{"formula": "non-crystalline AlOF", "case": "reaction AlH2* + F* + H2(g) → AlH3* + HF(g) at a top Al atom (originally bonded to 4 F and 2 O), in a rebuilt form of the surface, 1.39 nm² cell", "xc": "rev-vdW-DF2//r²SCAN+rVV10", "remark": "not checked against measurements; a state may be metastable; one site of one small amorphous model", "ΔE of ligand uptake [eV]": 3.24}
{"formula": "polar Pca2₁ ZrO₂ containing Y on 12.5% of cation sites together with compensating O-site vacancies on 3.12% of O sites", "case": "(111) film at +2% biaxial strain, one quasi-random Zr28Y4O62 cell", "xc": "r²SCAN+rVV10", "remark": "the polar phase is strongly distorted; a more distorted form of the stress-free polar phase is lower", "cell volume normalised by the number of cation sites [Å³]": 35.42, "average polar anion displacement relative to the fluorite structure [Å]": 0.208, "(σ_xx + σ_yy)/2 with z along the plane normal, tensile positive [GPa]": 5.5}
{"formula": "decomposition of surface-bound SiHI₂ to SiHI* and I* on Ru/Si-terminated CsCl-type RuSi (110)", "xc": "harmonic transition-state theory on r²SCAN+rVV10//rev-vdW-DF2", "remark": "the same calculation in rev-vdW-DF2 missed its lab check on barriers", "base-10 logarithm of the forward reaction rate constant in s⁻¹ at 200 °C": 8.8, "base-10 logarithm of the forward reaction rate constant in s⁻¹ at 300 °C": 9.5, "base-10 logarithm of the forward reaction rate constant in s⁻¹ at 400 °C": 10.0, "base-10 logarithm of the per-site reverse rate constant in s⁻¹ at 300 °C and unit coverages": 9.9}
{"formula": "Al(N(CH3)2)(CH3)2 adsorbed on Mo(111)", "xc": "detailed balance with unit sticking on RPBE//rev-vdW-DF2", "remark": "the same calculation in rev-vdW-DF2 missed its lab check on binding energies", "base-10 logarithm of the desorption rate constant in s⁻¹ at 200 °C": -1.5, "base-10 logarithm of the desorption rate constant in s⁻¹ at 300 °C": 2.1, "base-10 logarithm of the desorption rate constant in s⁻¹ at 400 °C": 4.7}
{"formula": "c-[C(CH(CH₂)₂)CHCC(CH₃)(O)CHCH]* → c-[C(CH(CH₂)₂)CCHC(CH₃)(O)CCH]* + H* on Ru(101̄5)", "xc": "harmonic transition-state theory on r²SCAN+rVV10//rev-vdW-DF2", "remark": "the same calculation in rev-vdW-DF2 missed its lab check on barriers", "base-10 logarithm of the forward reaction rate constant in s⁻¹ at 200 °C": 5.8, "base-10 logarithm of the forward reaction rate constant in s⁻¹ at 300 °C": 7.1, "base-10 logarithm of the forward reaction rate constant in s⁻¹ at 400 °C": 8.1, "base-10 logarithm of the per-site reverse rate constant in s⁻¹ at 300 °C and unit coverages": 5.1}
{"formula": "ruthenium interstitial in amorphous MoN", "case": "relaxed from the largest voids, mean over sites", "xc": "PBEsol on r²SCAN geometries", "remark": "the same calculation in r2SCAN missed its lab check; a learned potential made the glass; a lower path may be missing; single hops understate the barrier to diffusion", "smallest single-jump activation barrier [eV]": 1.54, "solution energy at the saddle point of the lowest-barrier hop, relative to bulk Ru [eV]": 2.23}
{"formula": "amorphous In-Zn-O with In:Zn = 1:1", "case": "O atom (bonded to 2 In and 2 Zn; 3.02 Å from the defect) at an O vacancy holding one H (charge -1; as H on metal; the missing O was bonded to 3 In and 1 Zn; nearest metals In at 1.7 Å, In at 2.3 Å, In at 2.5 Å, In at 2.5 Å and Zn at 3.5 Å)", "xc": "r²SCAN", "remark": "not checked against measurements; a learned potential made the glass; it may ionize in a larger cell; metals trap two of the electrons, and in HSE06 such forms are almost never as stable as charge +1; without the cell's charged background, about 0.2 eV higher per unit of positive charge; with the core hole its sign may differ", "ΔE_B(O 1s, initial state) with respect to the pristine-film O average [eV]": 0.41, "initial-state O 1s core-level binding energy shift relative to the same atom in the defect-free structure [eV]": 0.35}
{"formula": "amorphous In-Ga-Zn oxide (In:Ga:Zn = 1:3:6)", "case": "Ga atom (bonded to 4 O; 3.78 Å from the defect) at an O vacancy (charge +2; the missing O was bonded to 1 Ga and 2 Zn; nearest metals Zn at 1.9 Å, Ga at 2.4 Å, Zn at 2.5 Å, Ga at 2.8 Å and Zn at 3.6 Å)", "xc": "LAK on r²SCAN geometries", "remark": "such values missed their lab check; a learned potential made the glass", "C_Q(⁷¹Ga) [MHz]": 16.5}
{"formula": "interstitial H near the interface of pseudomorphic Si0.5Ge0.5 on Si(001)", "case": "4.1 Å into the Si from interface 1, bonded to 2 Si at charge +1, bonded to 1 Si at charge -1", "xc": "HISS", "remark": "one site in one model; the same calculation in HSE06 missed its lab check", "Hubbard U of the defect level, U_eff, with q = 0 as the middle charge state [eV]": -0.26}
{"formula": "gas-phase dissociation iPr-fmd⁻ → (CH3)2CHNCNCH(CH3)2 + H⁻", "case": "parent molecule: the neutral radical of the N,N'-diisopropylformamidinato ligand", "xc": "ωB97M-V//ωB97X-D3(BJ)", "remark": "not checked against measurements", "ΔE of dissociation at 0 K [eV]": 2.66}
{"formula": "surface-bound N(CH₃)₃ on the (110) facet of tungsten", "case": "1.14 nm² cell", "xc": "optB88-vdW//rev-vdW-DF2", "average chemisorption or physisorption energy per adsorbate at 0.9 per nm², negative if bound [eV]": -1.28, "average chemisorption or physisorption energy per adsorbate at 1.8 per nm², negative if bound [eV]": -1.20, "average chemisorption or physisorption energy per adsorbate at 2.6 per nm², negative if bound [eV]": -1.05, "average chemisorption or physisorption energy per adsorbate at 3.5 per nm², negative if bound [eV]": -0.92}
{"formula": "decomposition of adsorbed CF₃C(O)₂CHC(CF₃)O to adsorbed CHC(CF₃)O and adsorbed CF₃C(O)O on the Cu(111) surface", "xc": "rev-vdW-DF2", "remark": "this method missed its lab check", "activation energy from the adsorbed reactant [eV]": 0.67}
{"formula": "the reaction AlHCl2* → AlHCl* + Cl* on Co(0001)", "xc": "RPBE//rev-vdW-DF2", "remark": "this method puts whole depositions too far uphill; a bond is so stretched that an adsorbate may be little more than its pieces", "ΔE_rxn (species adsorbed separately) [eV]": -0.11}
{"formula": "near-interface Si dangling bond with three N back-bonds at Si₃N₄ on both polar faces of GaN", "case": "5.1 Å into the amorphous Si3N4 from interface 2, the N face, (000-1), of GaN against Si3N4, total charge 0, reaction: among the atoms of Si-H + NH3, a step that breaks Si-H, Si-H and N-H and forms Si-H, Si-H and H-N", "xc": "r²SCAN", "remark": "one path at one site in one model; not checked against measurements", "initial-state energy relative to the isolated neutral passivated site and gas-phase NH₃ [eV]": 0.55, "FS energy vs. lone neutral passivated center and NH₃(g) [eV]": 0.55}
{"formula": "amorphous In-Ga-Zn oxide (In:Ga:Zn = 1:1:2)", "case": "O atom (neighbours Ga at 1.78 Å (which has 3 O), Zn at 1.96 Å (4 O), Zn at 2.02 Å (4 O); 3.41 Å from the defect) at an O vacancy (charge +2; the missing O was bonded to 1 In, 1 Ga and 2 Zn; nearest metals Zn at 2.4 Å, In at 2.5 Å, Zn at 2.7 Å, Zn at 2.9 Å and Ga at 3.0 Å)", "xc": "r²SCAN", "remark": "not checked against measurements; a learned potential made the glass; includes a lasting rearrangement of the glass; without the cell's charged background, about 0.2 eV higher per unit of positive charge; with the core hole its sign may differ", "ΔE_B(O 1s, initial state) with respect to the pristine-film O average [eV]": 0.49, "initial-state O 1s core-level binding energy shift relative to the same atom in the defect-free structure [eV]": 0.69}
{"formula": "amorphous Ga₂O₃ (a-Ga₂O₃)", "case": "O atom (of a hydroxyl; neighbours Ga at 1.96 Å (which has 4 O), Ga at 2.15 Å (6 O), Ga at 2.25 Å (5 O); H at 0.979 Å; 0.98 Å from the defect) at interstitial H (charge +1; as a hydroxyl; nearest metals Ga at 2.5 Å, Ga at 2.7 Å, Ga at 2.8 Å, Ga at 2.8 Å and Ga at 2.8 Å)", "xc": "r²SCAN", "remark": "not checked against measurements; a learned potential made the glass; without the cell's charged background, about 0.2 eV higher per unit of positive charge; with the core hole its sign may differ", "ΔE_B(O 1s, initial state) with respect to the pristine-film O average [eV]": 1.31, "initial-state O 1s core-level binding energy shift relative to the same atom in the defect-free structure [eV]": 1.71}